Simulation summary

With r²SCAN+SOC, we obtain for monoclinic RhV$_2$S$_4$ (#12) an orbital moments (spins along [0.05 1 0.94], Rh) of -0.005 μB, an orbital moments (spins along [0.05 1 0.94], V) of -0.013 μB, an orbital moments (spins along [−0.50 1 −0.72], Rh) of -0.001 μB and an orbital moments (spins along [−0.50 1 −0.72], V) of -0.015 μB.
With r²SCAN+SOC, we obtain for Mn3Sn2Ge (P6/mmm) an orbital moments (spins along c, Mn) of 0.020 μB and an orbital moments (spins along a, Mn) of 0.021 μB.
Calculations on Fe2Pt (I41/amd) with r²SCAN+SOC yield an orbital moments (spins along c, Pt) of 0.088 μB and an orbital moments (spins along a, Pt) of 0.086 μB.
With r²SCAN+SOC, we obtain for monoclinic La$_2$Mn$_2$C$_3$ (#12) an orbital moments (spins along [0.32 0 1], Mn) of 0.005 μB.
With r²SCAN+SOC, we obtain for Ra2AcOsO6 (Fm-3m) an orbital moments (spins along c, Os) of -0.086 μB, an orbital moments (spins along c, O) of 0.008 μB, an orbital moments (spins along [110], Os) of -0.086 μB and an orbital moments (spins along [110], O) of 0.008 μB.
With r²SCAN+SOC, we obtain for tetragonal La$_2$CoRh$_4$P$_3$ (#115) an orbital moments (spins along c, La) of -0.003 μB and an orbital moments (spins along a, La) of -0.003 μB.
With r²SCAN+SOC, we obtain for tetragonal MnFe$_4$B$_2$P (#140) an orbital moments (spins along c, Mn) of 0.020 μB, an orbital moments (spins along c, Fe) of 0.043 μB, an orbital moments (spins along c, B) of -0.001 μB, an orbital moments (spins along c, P) of -0.003 μB, an orbital moments (spins along a, Mn) of 0.015 μB and an orbital moments (spins along a, Fe) of 0.039 μB.
With r²SCAN+SOC, we obtain for monoclinic Sc$_8$CoAg$_2$ (#12) an orbital moments (spins along [0.08 0 1], Co) of 0.047 μB.